NbNi3 (Pmmn) (-0.8% (010) biaxial strain) was studied in HSE06, where its electronic density of states near the Fermi level (within about 0.2 eV) equals 0.404 states/eV per atom, its E_strained − E_unstrained equals 2.153 meV per atom and its average in-plane normal stress (+ tensile, − compressive) equals -3.514 GPa. Within LDA (VWN), TaNb2Au6 (R-3m) (under 8 GPa) is found to have an electronic density of states near the Fermi level (within about 0.2 eV) of 0.288 states/eV per atom. TiNbP2 (R3m) (on the lattice of ScNbP2) was studied in PBEsol, where its electronic density of states near the Fermi level (within about 0.2 eV) equals 0.747 states/eV per atom, its average electron speed at the Fermi level equals 3.112 10⁵ m/s, its polarization-averaged intraband plasma energy equals 3.568 eV, its intraband plasma frequency ω_p (E ∥ ab) equals 3.372 eV, its free-carrier plasma energy in the c direction equals 3.931 eV and its ρ × λ (directional average) equals 13.06 10⁻¹⁶ Ω m². Within mBEEF, Mg2ZrLi (P4/mmm) is found to have an electronic density of states near the Fermi level (within about 0.2 eV) of 0.813 states/eV per atom and an average electron speed at the Fermi level of 4.136 10⁵ m/s. Within rev-vdW-DF2, Sn2SiGe2 (R3m) (at 8 GPa) is found to have an electronic density of states near the Fermi level (within about 0.2 eV) of 0.120 states/eV per atom. LaTi2Ga2 (I4/mmm) (at the lattice parameters of LaSc2Ga2) was studied in LAK, where its electronic density of states near the Fermi level (within about 0.2 eV) equals 0.856 states/eV per atom, its spin polarization near the Fermi level equals 13.04 % and its maximum local spin moment equals 0.897 μ_B. Ti2PtAl3 (P3m1) was studied in r2SCAN-L, where its electronic density of states near the Fermi level (within about 0.2 eV) equals 0.591 states/eV per atom. Within HSE06, BaAu (P63/mmc) (on the lattice of BaIr) is found to have an electronic density of states near the Fermi level (within about 0.2 eV) of 0.626 states/eV per atom and an average electron speed at the Fermi level of 4.580 10⁵ m/s. Within r2SCAN, CoCuAl5 (Cm) is found to have an electronic density of states near the Fermi level (within about 0.2 eV) of 0.410 states/eV per atom. Within PBEsol, Pt2AuAg3 (P4/mmm) (under 3 GPa) is found to have an electronic density of states near the Fermi level (within about 0.2 eV) of 0.461 states/eV per atom. CaLa3 (P-6m2) (at the lattice parameters of CaY3) was studied in HSE06, where its electronic density of states near the Fermi level (within about 0.2 eV) equals 1.259 states/eV per atom. ZrWSSe3 (P3m1) was studied in rVV10, where its electronic density of states near the Fermi level (within about 0.2 eV) equals 0.348 states/eV per atom, its Hill shear modulus equals 20.39 GPa, its VRH Young's modulus equals 53.25 GPa, its elastic constant C11 equals 132.3 GPa, its elastic constant C12 equals 53.86 GPa and its elastic constant C13 equals 12.10 GPa. Sc4CSe3 (Cmmm) was studied in r2SCAN, where its electronic density of states near the Fermi level (within about 0.2 eV) equals 0.352 states/eV per atom. Within r2SCAN+D3(BJ), Hf2SSeTe2 (Pm) is found to have an electronic density of states near the Fermi level (within about 0.2 eV) of 0.080 states/eV per atom. MnP-type tungsten phosphide (ε_[100] = -1%, uniaxial) was studied in PBEsol, where its electronic density of states near the Fermi level (within about 0.2 eV) equals 0.400 states/eV per atom, its E_strained − E_unstrained equals 1.207 meV per atom and its uniaxial normal stress (compression negative) equals -2.835 GPa. Within optB88-vdW, SrAl2Zn2Ga2 (R-3m) (on the lattice of SrMg2Zn2Ga2) is found to have an electronic density of states near the Fermi level (within about 0.2 eV) of 0.337 states/eV per atom. TiAgAl5 (P4/mmm) was studied in PBEsol, where its electronic density of states near the Fermi level (within about 0.2 eV) equals 0.384 states/eV per atom, its Hill shear modulus equals 49.88 GPa, its VRH Young's modulus equals 128.0 GPa, its elastic constant C11 equals 167.3 GPa, its elastic constant C12 equals 52.00 GPa and its elastic constant C13 equals 82.71 GPa. Within SCAN+rVV10, MgAg2Al2 (C2/m) (under 4.5 GPa) is found to have an electronic density of states near the Fermi level (within about 0.2 eV) of 0.241 states/eV per atom. Within PBEsol, SrPt3Al2 (P6/mmm) is found to have an electronic density of states near the Fermi level (within about 0.2 eV) of 0.279 states/eV per atom, a polarization-averaged intraband plasma energy of 5.436 eV, a free-carrier plasma energy in the c direction of 8.265 eV, a ρ × λ (directional average) of 15.85 10⁻¹⁶ Ω m², a basal-plane ρλ of 35.67 10⁻¹⁶ Ω m² and a ρλ product along [001] of 7.506 10⁻¹⁶ Ω m². Within r2SCAN+SOC, CdSnPAs (R3m) is found to have an electronic density of states near the Fermi level (within about 0.2 eV) of 0.055 states/eV per atom. ZrNbCGa (P-3m1) was studied in LDA, where its electronic density of states near the Fermi level (within about 0.2 eV) equals 0.290 states/eV per atom. FeRhCoSi (F-43m) (uniaxial strain ∥ [001]: +2%, transverse dimensions constant) was studied in r2SCAN+rVV10, where its electronic density of states near the Fermi level (within about 0.2 eV) equals 0.611 states/eV per atom, its average electron speed at the Fermi level equals 3.706 10⁵ m/s, its spin polarization near the Fermi level equals -48.78 %, its maximum local spin moment equals 3.276 μ_B, its E_strained − E_unstrained equals 3.942 meV per atom and its uniaxial normal stress (compression negative) equals 5.245 GPa. Within LDA, Ti3Nb3Pt2 (Pmm2) is found to have an electronic density of states near the Fermi level (within about 0.2 eV) of 0.683 states/eV per atom. Within PBEsol, FeSi-type rhenium monosilicide is found to have an electronic density of states near the Fermi level (within about 0.2 eV) of 0.644 states/eV per atom. Within r2SCAN+rVV10+SOC, ReNb2S2Se4 (P3m1) is found to have an electronic density of states near the Fermi level (within about 0.2 eV) of 0.618 states/eV per atom, a maximum local spin moment of 0.837 μ_B and a maximum magnitude of the site-projected orbital moment of 0.239 μ_B. RhCu2Al4 (Cmmm) was studied in PBEsol, where its electronic density of states near the Fermi level (within about 0.2 eV) equals 0.249 states/eV per atom, its Hill shear modulus equals 84.97 GPa, its VRH Young's modulus equals 211.7 GPa, its polycrystalline Poisson's ratio ν (Hill average) equals 0.246, its polycrystalline longitudinal elastic wave velocity v_l equals 6.681 km s⁻¹ and its polycrystalline transverse sound velocity equals 3.879 km s⁻¹. Sr3AlO (Pm-3m) was studied in HSE06, where its electronic density of states near the Fermi level (within about 0.2 eV) equals 0.749 states/eV per atom, its elastic constant C11 equals 32.87 GPa, its elastic constant C12 equals 46.93 GPa and its elastic constant C44 equals 36.36 GPa. Within HISS, Rh7Co (Fm-3m) (remark: not the ground state) is found to have an electronic density of states near the Fermi level (within about 0.2 eV) of 0.568 states/eV per atom, a spin polarization near the Fermi level of 12.12 % and a maximum local spin moment of 2.586 μ_B. NiGe (Pmmn) was studied in PBEsol, where its electronic density of states near the Fermi level (within about 0.2 eV) equals 0.323 states/eV per atom, its average electron speed at the Fermi level equals 5.851 10⁵ m/s, its Hill shear modulus equals 46.95 GPa, its VRH Young's modulus equals 128.2 GPa, its polycrystalline Poisson's ratio ν (Hill average) equals 0.365 and its polycrystalline longitudinal elastic wave velocity v_l equals 5.078 km s⁻¹. Within LDA, HfZr2S2Se2Te2 (Cm) is found to have an electronic density of states near the Fermi level (within about 0.2 eV) of 0.171 states/eV per atom. Within r2SCAN, CoSi2 (I4/mcm) (at 3 GPa) is found to have an electronic density of states near the Fermi level (within about 0.2 eV) of 0.314 states/eV per atom. Within LDA (VWN), AuSn2In (I4/mmm) is found to have an electronic density of states near the Fermi level (within about 0.2 eV) of 0.410 states/eV per atom.